[LAK] HfZrGe2 (space group P4/mmm): mean atomic volume = 20.7 Å³ per atom
[PBE+D3(BJ)] HfPtS4 (space group #10), biaxially strained by -1% in the (100) plane: theoretical direct gap Eg,dir = 0.872 eV
[HSE06@PBE] B3In5N8 (space group #35): theoretical bandgap energy = 1.38 eV
[DFT (PBEsol)] AgCo3 (space group #47): Drude plasma energy ħω_p averaged over directions = 6.126 eV, (ρλ)_avg over directions = 7.131 10⁻¹⁶ Ω m², Poisson's ratio (Voigt–Reuss–Hill average) = 0.324, polycrystalline longitudinal sound velocity = 5.306 km/s, polycrystalline transverse sound velocity = 2.710 km/s, Debye temperature (elastic) = 394.1 K
[DFT (PBE)] vanadium monoxide (space group #166): conduction-band effective mass = 0.75 m_e
[DFT (PBE)] tetragonal zircon BiVO4 (space group I41/amd), -1.2% uniaxial strain along [110]: wavenumber of the lowest-lying optical phonon at the Brillouin zone centre (negative if imaginary) = 63.03 1/cm, ⟨ε∞⟩ = 5.684, long-wavelength refractive index n∞ averaged over polarisation directions = 2.384 [expt.: unstrained BiVO4 (phase not stated): refractive index = 2.45 (single crystal, at 670 nm, mean refractive index)]
[DFT (PBEsol)] BiSbSeTe2, sheet: E_vac − E_VBM = 5.14 eV
[MEAM (force field)] CoFeMn2 (space group #123): wavenumber of the lowest-lying optical phonon at the Brillouin zone centre (negative if imaginary) = 174.5 1/cm